Calculated properties

## pyrite-type magnesium fluoride, (001) surface plane, 4.9 Å film
SevenNet-l3i5 (machine-learned potential) results
surface energy: 0.67 J m-2

## CaNi₂As₂ (calcium nickel arsenide) [I4/mmm]
PW91 results
remark: doubtful: it includes the strain energy of another functional's geometry
heat of formation: -0.69 eV/atom

## L11 CuNi
PBE results
V/N: 11.3 A^3/atom

## GaIn₃Te₂SeS [Cm]
r2SCAN+D4 results
directionally averaged hole effective mass (harmonic mean): 0.237 m_e